hybrid DFT (HSE06) gives the (Ge_Si + P_Si) complex in alpha-quartz SiO₂ (P3₂21) (charge 0, spin 1/2, about C1 symmetry, nucleus: O with 1 P at 1.49 Å and 1 Ge at 2.12 Å, 2.12 Å from the atom with the most spin) (remark: this charge is never the stable one) a smallest-magnitude principal value of the ¹⁷O hyperfine tensor of -155 MHz, a ¹⁷O principal hyperfine coupling constant (middle by magnitude) of -155 MHz, a ¹⁷O HFC principal value A_ii (greatest in magnitude) of -218 MHz and an A_iso^core(¹⁷O) of 14.7 MHz.